Calculated properties

- N_O near the a-Al2O3/a-InGaZn4O7 interface, d_int = 6.4 Å (in a-InGaZn4O7, from interface #1): r2SCAN (remark: one site in one model; shallow levels aren't counted; a nearby site is lower; a lower state of another sort isn't counted; includes a wider rearrangement of the stack; a more oxidized form may be more stable) stable defect charge at EF − EV = 0, with EV that of a-InGaZn4O7 5 e
- Zn_Hf near the a-HfO2/a-InGaZn4O7 interface, distance to interface 2 = 1.1 Å, in a-HfO2, O coordination number 6: HISS (remark: one site in one model; shallow levels aren't counted) stable defect charge at EF − EV = 0, with EV that of a-InGaZn4O7 0.00 e, equilibrium charge state at EF = EC in a-InGaZn4O7 -2 e